Computed values

r2SCAN meta-GGA predicts that a C_O-V_O pair in orthorhombic hafnium oxide in Pca21 (lowest-energy state along the hop path) (remark: a rival form or path lies close; not checked against measurements) has a lowest eigenvalue of the elastic dipole tensor in charge state 0 (positive for lattice expansion) of -5.1 eV, an intermediate eigenvalue of the elastic dipole tensor in charge state 0 (positive for lattice expansion) of 9.2 eV and a largest principal value of the elastic dipole tensor in charge state 0 (positive for lattice expansion) of 14.6 eV. HSE06 hybrid DFT gives the point defect Pt_Cd in zinc blende cadmium telluride in F-43m (remark: spin-orbit coupling matters here, and is left out; less sure for a partly filled d or f shell) an ε(1+/0) − Ev of 0.13 eV, an Ec − ε(1+/0) of 1.44 eV, an ε(0/1−) − Ev of 0.99 eV and an Ec − ε(0/1−) of 0.59 eV. r2SCAN+rVV10 gives the etch step *Ru + *Cl → RuCl(g) (the Ru is an adatom, and takes Cl from the terrace) on Ru(0001) with 1.0 Cl/nm² on the terrace (1.01 nm² supercell) (remark: the open-shell product is less sure) a ΔZPE for the step to the separated products of -0.05 eV. ωB97X-D3(BJ) predicts that the transition state of the gas-phase silylation Ru(CH3)Cp(CO)2 + Si2H6 → Ru(SiH3)Cp(CO)2 + SiH3CH3 (S = 0 pathway) has a breaking Ru–C bond length of 2.27 Å, a bond order (Mayer) of the Ru–C bond undergoing cleavage of 0.56, a breaking Si–Si bond length of 2.88 Å, a Mayer bond order of the breaking Si-Si bond of 0.18, a d(Ru–Si) of the forming bond of 2.42 Å and a Ru–Si Mayer bond order (forming bond) of 0.82. r2SCAN meta-GGA predicts that cubic ruthenium aluminide in Pm-3m (constant hydrostatic P = 8 GPa, tension ∥ [111], other σij relaxed, σ and ε referenced to the state under P alone) (remark: run without spin, though a magnetic state lies lower at the highest stress) has a minimum eigenvalue of the acoustic tensor at 10% tensile strain of 63.9 GPa and a minimum eigenvalue of the acoustic tensor at 12.5% tensile strain of 47.0 GPa. rev-vdW-DF2 predicts that adsorbed CHNH on Mo(110) has a net atoms-in-molecules (AIM) charge of the adsorbate of -1.03 e, a work function change upon adsorption at one adsorbate per 1.12 nm² of -0.48 eV and a highest harmonic wavenumber of the adsorbate of 3309 cm⁻¹. HSE06 on r2SCAN+rVV10 geometries predicts that Hf0.5Zr0.5O2 in the antipolar Pbca structure with a cation-site C doping level of 6.25% (relaxed lattice parameters and positions (zero stress), one Hf15Zr15C2O64 SQS, no configurational averaging) (remark: not checked against measurements) has a calculated band gap (counting any defect levels) of 5.25 eV. ωB97M-V//ωB97X-D3(BJ) predicts that gaseous ReF (name: rhenium monofluoride) (remark: a ground state's spin is unsure) has an electronic energy at spin multiplicity 7 referenced to multiplicity 5 of 0.41 eV. rev-vdW-DF2 gives one Ti atom on free-standing monolayer 1H-TaS2 with two S vacancies, one in each face and as close as they can be (where it lands) (remark: the same calculation in r2SCAN+rVV10 missed its lab check) an absolute out-of-plane displacement from the sheet mid-plane of 2.08 Å. HSE06-D3//r2SCAN+rVV10 predicts that Cl2 on NH2/H-terminated Si(100)-(2×1), one of each per dimer, with the NH2 groups all on one side of the dimer row (coverage 0.85 × 10¹⁴ cm⁻², molecular state) (remark: not checked against measurements; at best metastable, as a reacted form is lower in r2SCAN+rVV10) has an energy of adsorption, negative when adsorption is favorable of -0.52 eV. scalar-relativistic CCSD(T) predicts that an isolated system of one neutral nickel atom and one neutral lanthanum atom (lowest-energy state found, zero impact parameter, as a function of c.m. collision energy) (remark: not checked against measurements) has a closest-approach distance at 1 eV of 1.705 Å, a closest-approach distance at 3 eV of 1.634 Å, a closest-approach distance at 10 eV of 1.489 Å, a closest-approach distance at 30 eV of 1.303 Å, a closest-approach distance at 300 eV of 0.860 Å and a closest-approach distance at 1000 eV of 0.635 Å. HSE06 on r2SCAN geometries gives an In atom (bonded to 6 O; to 5 O without the defect; 3.99 Å from the defect) at interstitial H (charge -1; as H on metal; nearest metals Zn at 1.7 Å, In at 2.2 Å, In at 2.2 Å, Ga at 2.9 Å and In at 3.3 Å) in low-density amorphous structure of InGaZnO4 at 4.75 grams per cubic centimetre (remark: such values missed their lab check, which had only other elements; a learned potential made the glass; usually not the lowest form at this charge; includes a lasting rearrangement of the glass) a ¹¹⁵In C_Q of 298 MHz. PBE0-D3(BJ) predicts that the gas-phase reaction Rh(acac)(C4H6) → Rh(C4H6) + acac (C4H6: butadiene, acac: acetylacetonato) has a d(Rh-O) to the leaving ligand in the reactant of 2.033 Å, an overall Wiberg-Mayer bond order between the leaving ligand and the rest of the complex of 0.71, a Bader charge of the leaving ligand in the reactant of -0.63 e and a De (frozen fragment geometries) of 507 kJ/mol. rev-vdW-DF2 gives the reaction CH3NH2* → CH3* + NH2* on Ni/Si-terminated NiSi(010) (axes b < a < c) a stretched C-N bond length in the TS geometry (bond breaking) of 2.22 Å, an imaginary frequency of the transition state (magnitude, rigid slab) of 501 cm⁻¹, a net adsorbate charge at the transition state from Bader analysis of -0.48 e and a ΔE_ZPE‡ for the forward reaction of -0.18 eV. DFT-LDA predicts that RP-structured Sr3Ti2O7 ((001) film at -3% biaxial strain, space group Ccce, the ideal Ruddlesden-Popper cell's axes a ≤ b) (remark: the same calculation in r2SCAN+rVV10 missed its lab check; r2SCAN+rVV10 missed a lab check of how strain shifts anatase's soft mode) has a soft-mode frequency (E ∥ a) of 209 cm⁻¹, a frequency of the b-polarised soft phonon of 209 cm⁻¹, a frequency of the c-polarised soft phonon of 226 cm⁻¹, a soft-mode fraction of the ionic dielectric constant along a of 0.14, a soft-mode share of the b-axis lattice permittivity of 0.14 and a fraction of the c-axis ionic permittivity due to the soft mode of 0.37. HSE06 on r2SCAN geometries gives a Zn atom (bonded to 4 O; 2.50 Å from the defect) at interstitial H (charge -1; as a hydroxyl; nearest metals Ga at 2.4 Å, Zn at 2.5 Å, Zn at 2.5 Å, Zn at 2.6 Å and Zn at 3.0 Å) in amorphous oxide of Ga and Zn in the atomic ratio 1:5 (remark: such values missed their lab check; a learned potential made the glass; it may ionize in a larger cell; metals trap two of the electrons, and in HSE06 such forms are almost never as stable as charge +1; includes a lasting rearrangement of the glass) a ⁶⁷Zn quadrupole coupling C_Q (eQV_zz/h) of -15.8 MHz. rev-vdW-DF2 gives chd adsorbed on Si-terminated Mo5Si3(110) (chd: 1,3-cyclohexadiene) (remark: this method missed its lab check) an Ead (negative = bound) of -1.84 eV and a formation energy referenced to gas-phase CH4 and H2 of 4.71 eV. r2SCAN-D4/SMD//B3LYP-D4 predicts that the aqueous cleavage of the Si-Si bond of SiH(GeH3)2-SiH3 (a cluster model of SiGe) by F⁻ (3 further explicit waters, etchant at 1 mol/L, associative path) (remark: this method missed its lab check; no saddle was found, so a constrained structure stands in for it) has a G(TS2) − G(separated reactants) for the Si–Si bond-breaking step at 25 °C of 108.9 kJ/mol. HSE06-D3(BJ)//r2SCAN+rVV10 gives the reaction SiF4(g) → SiF3* + F* (dissociative adsorption; SiF3 goes to the C atom and F to the Si atom) at two bonded surface atoms (bare Si and bare C) on otherwise H-saturated 4H-SiC(11-20) (1.07 nm² supercell) (remark: r2SCAN+rVV10 missed its lab check on barriers) a barrier height referenced to the adsorbed state of 0.14 eV, a ΔE‡ measured from the infinitely separated reactants of -0.25 eV, a reverse barrier of 2.61 eV and an overall reaction barrier, maximum energy rise from any state to a subsequent state of 0.14 eV. ωB97M-V//PBE0-D3(BJ) predicts that the gas-phase reaction TeH(hmds) → Te + SiMe3(NHSiMe3) (hmds: bis(trimethylsilyl)amido) (remark: not checked against measurements; the products need a change of spin) has a single-step enthalpy barrier at 298 K of 146.2 kJ/mol, a Gibbs activation energy of the one-step reaction at 298 K and 1 bar of 147 kJ/mol, a Gibbs activation energy of the one-step reaction at 500 K and 1 bar of 148 kJ/mol and a Gibbs activation energy of the one-step reaction at 700 K and 1 bar of 149 kJ/mol. PBE0-D3(BJ) gives gaseous AlCl3(PH3) a total dipole moment of 5.55 D, an energy of the highest-lying occupied molecular orbital of -8.66 eV, a calculated ε_LUMO − ε_HOMO of 7.74 eV, a zero-point correction of 83.9 kJ/mol, a standard-state entropy at 298 K of 387 J/(mol K) and a strongest infrared absorption peak, harmonic wavenumber of 573 cm⁻¹. r2SCAN+rVV10//PBE0-D3(BJ) predicts that the gas-phase reaction CH3CH(CH3)NCHCH3 → CH3CHCH3 + CH3CHN (remark: not checked against measurements) has a ΔH_298K of reaction of 279.7 kJ/mol. rev-vdW-DF2 predicts that a parallel bilayer of InSe in AbbA BccB stacking (under a vertical pressure of 8 GPa, sites lettered from the bottom, anions in capitals) (remark: not checked against measurements) has a VBM relative to the vacuum level above of -5.548 eV and a conduction band edge Ec relative to the vacuum level on the upper side of -4.869 eV. PBE0-D3(BJ)/SMD//B3LYP-D4 with 12 explicit outer waters predicts that the aqueous-phase conversion of [Mo(OH)4(H2O)2] to [MoCl(OH)3(H2O)2] with uptake of Cl⁻ and H⁺ and release of H2O (remark: not checked against measurements, and ωB97M-V/SMD's mean absolute error on binding constants is 1.8 log units) has a log Keq at 25 °C of 3.3.